CaCoMnGe2 in #119, neutral vacant Co site, 25-atom cell, from the pure elements; r2SCAN+rVV10 (remark: doubtful: the cells may be in different spin or electronic states, so their differences needn't come from the stated change); defect formation enthalpy ΔHf 1.62 eV
Ca2Ni4InSi3 in #115, neutral antisite Si on the Ni sublattice (site 3 of 3), 30-atom cell, from the pure elements; DFT-r2SCAN; defect formation enthalpy ΔHf 0.56 eV
Hf2Cu3Ga in Fmmm, neutral Hf vacancy (next to 10 Cu, 2 Ga and 2 Hf), 36-atom cell, from the pure elements; optB88-vdW (remark: doubtful: it includes the strain energy of another functional's geometry); defect formation enthalpy ΔHf 2.25 eV
La4PdAg3 in #25, neutral vacant La site (next to 6 Ag and 1 Pd), 32-atom cell, from the pure elements; DFT-PBEsol; defect formation enthalpy ΔHf 2.18 eV
Sc4IrNi2 in #166, neutral H at an interstitial site, 28-atom cell, from the pure elements; DFT-PBEsol; defect formation enthalpy ΔHf -0.68 eV
HfNbTi2O8 in Pmm2, neutral Ti vacancy (site 2 of 2), 24-atom cell, from the pure elements; MACE-MPA-0 (machine-learned potential); defect formation enthalpy ΔHf 9.25 eV
Fe9O10 in #2, neutral Fe self-interstitial, 38-atom cell, Fe-rich; r2SCAN+rVV10 (remark: not the ground state; doubtful: it includes the strain energy of another functional's geometry); defect formation enthalpy ΔHf 1.19 eV
NbSi3C4 in #6, neutral F at an interstitial site, 32-atom cell, from the pure elements; optB88-vdW (remark: doubtful: it includes the strain energy of another functional's geometry); defect formation enthalpy ΔHf -0.39 eV
NaBeP in P63/mmc, neutral P vacancy, 54-atom cell, from the pure elements; DFT-HSE06 (remark: doubtful: it includes the strain energy of another functional's geometry); defect formation enthalpy ΔHf 5.09 eV
YHBrI, neutral vacant Br site in a sheet, 36-atom cell, from the pure elements; DFT (LDA) (remark: doubtful: it includes the strain energy of another functional's geometry); defect formation enthalpy ΔHf 4.17 eV
Hf3IrAu2Al3 in #157, neutral vacant Au site, 27-atom cell, from the pure elements; DFT-PBEsol; defect formation enthalpy ΔHf 3.22 eV
ZrVI6 in #162, neutral Ar at an interstitial site, 24-atom cell, from the pure elements; DFT (LDA) (remark: not the ground state; doubtful: it includes the strain energy of another functional's geometry); defect formation enthalpy ΔHf 0.68 eV
Zn7SeTe6 in R3m, neutral Te vacancy (site 5 of 6), 42-atom cell, from the pure elements; PET-OMat-S+D3(BJ) (machine-learned potential); defect formation enthalpy ΔHf 3.10 eV
Sn2Te3 in #166, neutral B at an interstitial site, 35-atom cell, Sn-rich; r2SCAN+rVV10; defect formation enthalpy ΔHf 1.53 eV
Ba4GeP in #123, neutral vacant Ba site, 24-atom cell, from the pure elements; DFT-PBEsol; defect formation enthalpy ΔHf 1.16 eV
Pt9Zn2Sn in #123, neutral C at an interstitial site, 24-atom cell, from the pure elements; MACE-MPA-0 (machine-learned potential); defect formation enthalpy ΔHf 2.21 eV
HgZn2Se2Te in #156, neutral antisite Se on the Hg sublattice, 24-atom cell, from the pure elements; vdW-DF-C09 (remark: doubtful: it includes the strain energy of another functional's geometry); defect formation enthalpy ΔHf 1.71 eV
CuPS in #62, neutral antisite S on the P sublattice, 24-atom cell, from the pure elements; DFT-HSE06 (remark: doubtful: it includes the strain energy of another functional's geometry); defect formation enthalpy ΔHf 1.49 eV
Ta7Mo in #10, neutral antisite Mo on the Ta sublattice (site 2 of 4), 32-atom cell, Ta-rich; rev-vdW-DF2 (remark: doubtful: it includes the strain energy of another functional's geometry); defect formation enthalpy ΔHf -0.04 eV
CoCu2Al3 in #156, neutral C at an interstitial site, 54-atom cell, from the pure elements; DFT-PBEsol; defect formation enthalpy ΔHf 0.96 eV
Ga6AlSb7 in #146, neutral antisite Al on the Ga sublattice (site 2 of 2), 28-atom cell, from the pure elements; DFT-PBEsol; defect formation enthalpy ΔHf 0.03 eV
Sn3Ge4C in #156, neutral vacant Sn site (site 1 of 3), 32-atom cell, from the pure elements; DFT-HSE06 (remark: doubtful: it includes the strain energy of another functional's geometry); defect formation enthalpy ΔHf 1.50 eV
CaMg14Zr in #187, neutral antisite Ca on the Mg sublattice (next to 2 Ca and 10 Mg), 32-atom cell, from the pure elements; DFT-r2SCAN; defect formation enthalpy ΔHf 0.49 eV
Zr3InB in #221, neutral vacant Zr site, 35-atom cell, from the pure elements; DFT-r2SCAN; defect formation enthalpy ΔHf 3.38 eV
LaRuGe in #129, neutral H at an interstitial site, 24-atom cell, from the pure elements; DFT-HSE06 (remark: doubtful: it includes the strain energy of another functional's geometry); defect formation enthalpy ΔHf -0.64 eV
PdTe in #166, neutral vacant Te site, 28-atom cell, Te-rich; vdW-DF-cx (remark: doubtful: it includes the strain energy of another functional's geometry); defect formation enthalpy ΔHf 1.73 eV
Ta6NbWC8 in Immm, neutral Ta vacancy (site 1 of 3), 32-atom cell, from the pure elements; DFT-r2SCAN (remark: doubtful); defect formation enthalpy ΔHf 3.55 eV
TaPt2S2Se4 in P3m1, neutral S-on-Se antisite (site 2 of 4), 36-atom cell, from the pure elements; PET-MAD-S 1.6 (machine-learned potential) (remark: doubtful: it includes the strain energy of another functional's geometry); defect formation enthalpy ΔHf -0.35 eV
AgIn2 in #225, neutral vacant In site, 24-atom cell, In-rich; optB88-vdW (remark: doubtful); defect formation enthalpy ΔHf 1.00 eV
La2Zn4SnGe3 in #115, neutral vacant Ge site (5-fold site), 30-atom cell, from the pure elements; MS0 (remark: doubtful: it includes the strain energy of another functional's geometry); defect formation enthalpy ΔHf 0.18 eV
RbCrCl3 in #15, neutral vacant Cl site (site 3 of 3), 40-atom cell, from the pure elements; DFT-r2SCAN (remark: not the ground state); defect formation enthalpy ΔHf 3.44 eV
Rb2Co2NiS4 in #69, neutral vacant Ni site, 36-atom cell, from the pure elements; DFT-HSE06 (remark: doubtful: it includes the strain energy of another functional's geometry); defect formation enthalpy ΔHf 2.85 eV